DFT results

Compound & System & Method & Remark & Result \\
\hline
monoclinic HfO$_{2}$ & complex formed by a substitutional C impurity at the O site and a substitutional La impurity at the Hf site, O site type: 4 × Hf at mean 2.20 Å, spin polarization 0 μB at q = -1 and 1 μB at q = -2, metastable minimum used for q = -2 & DD-r2SCAN + one-dimensional multiphonon theory with HSE06 coupling & a lower electronic state was found; from an extrapolated curve; such values missed their lab check badly, and real capture can be far faster & σ$_{n}$ (direct multiphonon, 300 K, q = -1) 3.4e-17 cm² \\
4H-SiC & complex formed by a substitutional P impurity at the C site and the C self-interstitial, at the h site of C, total magnetic moment 1 μ_B for q = 0 and 0 μ_B for q = -1 & r2SCAN + one-dimensional multiphonon theory with HSE06 coupling & from an extrapolated curve; other routes probably dominate; such values missed their lab check badly, and real capture can be far faster & hole-capture cross section of the -1 charge state at 300 K, direct multiphonon process 5.1e-23 cm² \\